First-principles data

Q: What does transition-state theory on r²SCAN+rVV10 give for the reaction HfCp(NMe2)3 → C11H22HfN3* + H* (by C-H scission; HfCp(NMe2)3 = (cyclopentadienyl)tris(dimethylamido)hafnium) at a full inhibitor layer of N,N-dimethylaniline (bound by PhNMe2 → C8H10N* + ½ H2; 2.0 per nm²) on bare (110) face of tungsten (1.48 nm² cell, gas at 10 Pa) (remark: not checked against measurements; a product has no bond to the surface, and might desorb; assumes that the H is carried off; with estimated vibrations)?
A: The log10 of the net turnover frequency in s⁻¹ at 150 °C, neglecting competing reactions is -15.2, the log10 of the net turnover frequency in s⁻¹ at 250 °C, neglecting competing reactions is -13.6 and the log10 of the net turnover frequency in s⁻¹ at 350 °C, neglecting competing reactions is -12.6.

Task: estimate the transition-state theory on optB88-vdW//r²SCAN+rVV10 result for the reaction TiCl4 → TiCl3* + Cl* at a full inhibitor layer of aniline (bound by aniline → C6H6N* + ½ H2; 1.9 per nm²) on bare (0001) face of ruthenium (1.57 nm² cell, gas at 10 Pa) (remark: not checked against measurements; the product can fall back, so it assumes a further step that takes 1 s; with estimated vibrations).
Answer: log10 of the net turnover frequency in s⁻¹ at 150 °C, neglecting competing reactions 1.1, log10 of the net turnover frequency in s⁻¹ at 250 °C, neglecting competing reactions 1.1 and log10 of the net turnover frequency in s⁻¹ at 350 °C, neglecting competing reactions 1.1

Q: What does transition-state theory on rev-vdW-DF2//r²SCAN+rVV10 give for the reaction [C6H6N]* + Mo(PhEt)2 → [C6H6N]Mo(PhEt)* + PhEt (Mo(PhEt)2 = bis(ethylbenzene)molybdenum) at a full inhibitor layer of aniline (bound by aniline → C6H6N* + ½ H2; 4.5 per nm²) on clean (100) surface of TiN (1.78 nm² cell, gas at 10 Pa) (remark: not checked against measurements; a structure isn't fully relaxed; from a constrained structure, not a true saddle; the final products' energy is unknown; with estimated vibrations)?
A: The log10 of the net turnover frequency in s⁻¹ at 150 °C, neglecting competing reactions is -70.1, the log10 of the net turnover frequency in s⁻¹ at 250 °C, neglecting competing reactions is -57.1 and the log10 of the net turnover frequency in s⁻¹ at 350 °C, neglecting competing reactions is -48.2.

Q: What does transition-state theory on rev-vdW-DF2//r²SCAN+rVV10 give for the reaction O-[C3H9Si]* + HfCl4 → O-HfCl3* + [C3H9Si]Cl at a full inhibitor layer of (dimethylamino)trimethylsilane (bound by SiMe3(NMe2) + H* → SiC3H9* + C2H7N; 2.5 per nm²), less one molecule per cell, on non-crystalline HfO$_2$ with 6.7 surface OH groups per square nanometer (1.19 nm² cell, gas at 10 Pa) (remark: not checked against measurements; one patch of a glass that a learned potential made; with estimated vibrations)?
A: The log10 of the net turnover frequency in s⁻¹ at 150 °C, neglecting competing reactions is -13.2, the log10 of the net turnover frequency in s⁻¹ at 250 °C, neglecting competing reactions is -8.2 and the log10 of the net turnover frequency in s⁻¹ at 350 °C, neglecting competing reactions is -4.7.

Task: estimate the transition-state theory on rev-vdW-DF2//r²SCAN+rVV10 result for the reaction OH* + toluidine → C7H8N* + H2O (toluidine = p-toluidine) on non-crystalline SiO$_2$ with 4.1 surface OH groups per square nanometer (1.45 nm² cell, gas at 10 Pa) (remark: this method missed its lab check on sticking probabilities; one patch of a glass that a learned potential made; the slab has a lower form).
Answer: log10 of the net turnover frequency in s⁻¹ at 150 °C, neglecting competing reactions -8.9, log10 of the net turnover frequency in s⁻¹ at 250 °C, neglecting competing reactions -7.6, log10 of the net turnover frequency in s⁻¹ at 350 °C, neglecting competing reactions -6.7 and log10 of the net turnover frequency in s⁻¹ at 450 °C, neglecting competing reactions -6.1

Q: What does transition-state theory on optB88-vdW//r²SCAN+rVV10 give for the reaction [C6H6N]* + Hf(OiPr)4 → OiPr* + [C6H6N]Hf(OiPr)3 (Hf(OiPr)4 = tetraisopropoxohafnium) at a full inhibitor layer of aniline (bound by aniline → C6H6N* + ½ H2; 5.4 per nm²) on bare Cu(111) (1.48 nm² cell, gas at 10 Pa) (remark: not checked against measurements; a surface atom is drawn up, over an unknown barrier; an inhibitor lifts off the surface, over an unknown barrier; an unconfirmed saddle; with estimated vibrations)?
A: The log10 of the net turnover frequency in s⁻¹ at 150 °C, neglecting competing reactions is -17.9, the log10 of the net turnover frequency in s⁻¹ at 250 °C, neglecting competing reactions is -17.7 and the log10 of the net turnover frequency in s⁻¹ at 350 °C, neglecting competing reactions is -15.0.

Q: What does transition-state theory on rev-vdW-DF2//r²SCAN+rVV10 give for the reaction O-H* + PH3 → O-PH2* + H2 on amorphous Al2O3 with 7.2 OH per nm² (1.11 nm² cell, gas at 10 Pa) (remark: this method missed its lab check on sticking probabilities; includes a surface proton's move; one patch of a glass that a learned potential made; other bonds change too; the slab has a lower form)?
A: The log10 of the net turnover frequency in s⁻¹ at 150 °C, neglecting competing reactions is -21.6, the log10 of the net turnover frequency in s⁻¹ at 250 °C, neglecting competing reactions is -17.4, the log10 of the net turnover frequency in s⁻¹ at 350 °C, neglecting competing reactions is -14.5 and the log10 of the net turnover frequency in s⁻¹ at 450 °C, neglecting competing reactions is -12.4.

Task: estimate the transition-state theory on optB88-vdW//r²SCAN+rVV10 result for the reaction Si-H* + Si2Cl6 → Si-Cl* + SiH(SiCl3)Cl2 on H-terminated Si(100)-(2×1), one H per surface dimer atom (1.18 nm² cell, gas at 10 Pa) (remark: r2SCAN+rVV10 missed its lab check on sticking probabilities).
Answer: log10 of the net turnover frequency in s⁻¹ at 150 °C, neglecting competing reactions -10.4, log10 of the net turnover frequency in s⁻¹ at 250 °C, neglecting competing reactions -8.6, log10 of the net turnover frequency in s⁻¹ at 350 °C, neglecting competing reactions -7.3 and log10 of the net turnover frequency in s⁻¹ at 450 °C, neglecting competing reactions -6.3

Task: estimate the transition-state theory on HSE06-D3(BJ)//r²SCAN+rVV10 result for the reaction CF3C2H4SH → C3H4F3S* + H* (by S-H scission, opening one of the surface's Si-N bonds) on amorphous Si$_3$N$_4$ surface with 4.3 NH$_2$ nm⁻² and 4.3 NH nm⁻² (1.16 nm² cell, gas at 10 Pa) (remark: r2SCAN+rVV10 missed its lab check on sticking probabilities; its edge-sharing tetrahedra may be unusually reactive; one patch of a glass that a learned potential made; the product can fall back, so it assumes a further step that takes 1 s; the slab has a lower form; with estimated vibrations).
Answer: log10 of the net turnover frequency in s⁻¹ at 150 °C, neglecting competing reactions -8.8, log10 of the net turnover frequency in s⁻¹ at 250 °C, neglecting competing reactions -10.0, log10 of the net turnover frequency in s⁻¹ at 350 °C, neglecting competing reactions -10.8 and log10 of the net turnover frequency in s⁻¹ at 450 °C, neglecting competing reactions -11.3